formula & case & method & remark & ΔE$_{rxn}$ (separated reactants → product) [eV] \\
\hline
bare bixbyite In2O3(111) & ligand transfer O* + MoF6 → O-MoF5* + F*, which hands F to a top In atom (originally bonded to 5 O), 1.78 nm² cell & RPBE//r2SCAN+rVV10 & not checked against measurements; the ligand ends on another atom & -0.69 \\